DFT results

Compound	Space group	Case	Method	Result
δ′-Ti₂N	I4₁/amd, tetragonal	(001) surface, slab thickness = 8.8 Å	PBE	electronic density of states near the Fermi level (within about 0.2 eV) 0.583 states/eV per atom
CoNiSi₂	Pmc2₁, orthorhombic	(010) surface, slab thickness = 17.5 Å	r2SCAN	electronic density of states near the Fermi level (within about 0.2 eV) 0.393 states/eV per atom
CuSn₄	Ccce, orthorhombic	-	r2SCAN+SOC	electronic density of states near the Fermi level (within about 0.2 eV) 0.392 states/eV per atom
MgSc₂V₂Cd	Cmmm, orthorhombic	(100) surface, slab thickness = 7.6 Å	PBEsol	electronic density of states near the Fermi level (within about 0.2 eV) 1.329 states/eV per atom
AlSb	Cmcm, orthorhombic	-	PBEsol	electronic density of states near the Fermi level (within about 0.2 eV) 0.339 states/eV per atom; ⟨v_F⟩ 8.403 10⁵ m/s
ThCr2Si2-type BaRu₂As₂	-	(101) surface, slab thickness = 11.9 Å	PBEsol	electronic density of states near the Fermi level (within about 0.2 eV) 0.666 states/eV per atom
HfTiN₂	P4/mmm, tetragonal	-	PW91	electronic density of states near the Fermi level (within about 0.2 eV) 0.411 states/eV per atom; ⟨v_F⟩ 7.296 10⁵ m/s
face-centered cubic Au	-	(001) surface, slab thickness = 8.3 Å	PBEsol	electronic density of states near the Fermi level (within about 0.2 eV) 0.320 states/eV per atom